{"compound": "B31 manganese phosphide (001)", "system": "5.8 Å film", "method": "PBE", "N(E) within ~0.2 eV of EF [states/eV per atom]": 0.805, "spin polarization near EF [%]": -36.26, "highest spin moment of any atom [Bohr magnetons]": 2.333}
{"compound": "trigonal Sn2CuAu (10-10)", "space_group": "#164", "system": "11.0 Å film", "method": "r²SCAN+rVV10+SOC", "N(E) within ~0.2 eV of EF [states/eV per atom]": 0.420}
{"compound": "monoclinic ordered PdGe0.5Si0.5 (010)", "space_group": "#11", "system": "3.5 Å film", "method": "PBEsol", "remark": "doubtful", "N(E) within ~0.2 eV of EF [states/eV per atom]": 0.481}
{"compound": "Au2InSnBi2", "space_group": "R3m", "system": "(11-20) surface, 7.1 Å film", "method": "PBE", "remark": "doubtful", "N(E) within ~0.2 eV of EF [states/eV per atom]": 0.406}
{"compound": "orthorhombic ordered W0.8Mo0.2 (010)", "space_group": "#69", "system": "8.9 Å film", "method": "PBE", "remark": "doubtful", "N(E) within ~0.2 eV of EF [states/eV per atom]": 0.791}
{"compound": "tantalum carbide", "system": "(001) surface slab, about 11 Å thick, with Zr for the outermost Ta", "method": "PBE", "N(E) within ~0.2 eV of EF [states/eV per atom]": 0.335}
{"compound": "tetragonal TlNi2Se2", "space_group": "#139", "method": "PBEsol", "N(E) within ~0.2 eV of EF [states/eV per atom]": 0.923}
{"compound": "VMn", "space_group": "Pm-3m", "system": "(110) surface, 9.9 Å film", "method": "revPBE", "remark": "doubtful", "N(E) within ~0.2 eV of EF [states/eV per atom]": 0.847}
{"compound": "monoclinic NiCoGeSi", "space_group": "#11", "method": "r2SCAN", "N(E) within ~0.2 eV of EF [states/eV per atom]": 0.336}
{"compound": "MoPt2-type Ni2V (110)", "system": "10.3 Å film", "method": "LDA", "N(E) within ~0.2 eV of EF [states/eV per atom]": 0.886}
{"compound": "beta-cobalt aluminide (110)", "system": "7.9 Å film", "method": "PBE", "N(E) within ~0.2 eV of EF [states/eV per atom]": 0.650}
{"compound": "trigonal Rh3Si2 (0001)", "space_group": "#164", "system": "10.1 Å film", "method": "PBE", "N(E) within ~0.2 eV of EF [states/eV per atom]": 0.549}
{"compound": "L12 Ni3Fe", "space_group": "Pm-3m", "method": "WC", "N(E) within ~0.2 eV of EF [states/eV per atom]": 0.751, "spin polarization near EF [%]": -57.99, "highest spin moment of any atom [Bohr magnetons]": 2.825, "lab value": "ordered moment = 3.1 μB (single crystal, for Fe, 300 K, atomically ordered, neutron scattering)"}
{"compound": "B2 PdMg (110)", "system": "6.8 Å film", "method": "LDA (VWN)", "N(E) within ~0.2 eV of EF [states/eV per atom]": 0.389}
{"compound": "tetragonal RhLaGe3 (100)", "space_group": "#107", "system": "4.4 Å film", "method": "LDA", "N(E) within ~0.2 eV of EF [states/eV per atom]": 0.704}
{"compound": "B2 ruthenium monosilicide (110)", "system": "6.2 Å film", "method": "PBE", "N(E) within ~0.2 eV of EF [states/eV per atom]": 0.537}
{"compound": "orthorhombic PtZrGe2 (100)", "space_group": "#31", "system": "8.1 Å film", "method": "PBEsol", "N(E) within ~0.2 eV of EF [states/eV per atom]": 0.498}
{"compound": "rutile molybdenum dioxide (001)", "system": "8.0 Å film", "method": "PBE", "N(E) within ~0.2 eV of EF [states/eV per atom]": 0.585}
{"compound": "orthorhombic platinum silicide (100)", "system": "11.2 Å film", "method": "r2SCAN", "N(E) within ~0.2 eV of EF [states/eV per atom]": 0.237}
{"compound": "hexagonal SnCoMn (11-20)", "space_group": "#194", "system": "8.6 Å film", "method": "PBEsol", "N(E) within ~0.2 eV of EF [states/eV per atom]": 0.808, "spin polarization near EF [%]": -3.07, "highest spin moment of any atom [Bohr magnetons]": 3.246}
{"compound": "rhombohedral CoFeSi4", "space_group": "#166", "method": "PBEsol", "N(E) within ~0.2 eV of EF [states/eV per atom]": 0.581}
{"compound": "bcc gold (001)", "system": "11.6 Å film", "method": "PW91", "N(E) within ~0.2 eV of EF [states/eV per atom]": 0.288}
{"compound": "monoclinic Al3Ag (001)", "space_group": "#12", "system": "9.6 Å film", "method": "LDA", "N(E) within ~0.2 eV of EF [states/eV per atom]": 0.360}
{"compound": "Ga3Ta", "system": "(100) surface slab, about 10 Å thick", "method": "PBE", "N(E) within ~0.2 eV of EF [states/eV per atom]": 0.425}